{"formula": "amorphous In-Ga-Zn oxide (In:Ga:Zn = 3:1:2)", "case": "In atom (bonded to 5 O at 2.03 to 2.32 Å), defect-free, quenched sample 6", "xc": "LAK on r²SCAN geometries", "remark": "such values missed their lab check, which had only other elements; a learned potential made the glass", "¹¹⁵In quadrupolar coupling constant C_Q [MHz]": -113}
{"formula": "indium phosphide", "case": "B_In, neutral defects, 1 × 10²⁰ cm⁻³, 300 K, RTA", "xc": "PBEsol (partly with r²SCAN force constants) + T-matrix and Boltzmann transport", "remark": "the same calculation in r2SCAN missed its lab check", "frequency below which phonons carry 50% of the heat [THz]": 1.1, "phonon mean free path Λ corresponding to a normalized cumulative thermal conductivity of 50% [nm]": 470}
{"formula": "AlN in the flat-layer P6_3/mmc-type hexagonal structure (planarity imposed), with Mg on 16.7% and V on 8.33% of cation sites", "case": "no applied stress, one SQS realization with cell contents Al36Mg8V4N48", "xc": "DFT-r2SCAN", "remark": "not checked against measurements", "energy referenced to the wurtzite polymorph [meV per formula unit]": 148.4}
{"formula": "H impurity replacing O at the 180° DW on (010) in the polar o-phase (Pca2_1) of HfO2", "case": "tetragonal mode in antiphase across the wall, in-register polar layers (Pbca-like), +1 charge state, defect position (0.25, 0.75, 0.25) in nonpolar parent cell units, O site of coordination number 3, one defect every 53 Å² of wall, wall motion via oxygen crossing the cation layer", "xc": "LDA on r²SCAN+rVV10 geometries", "remark": "not checked against measurements; uncorrected for its images' field, which can attract the wall", "ΔE‡ of the domain-wall step through the defect, easier direction [eV]": 0.790, "barrier to the wall stepping through the defect in the less favorable direction [eV]": 0.869, "overall energy barrier for the domain wall to pass the defect, easier direction [eV]": 0.977, "overall DW propagation barrier across the defect site (harder direction) [eV]": 0.979}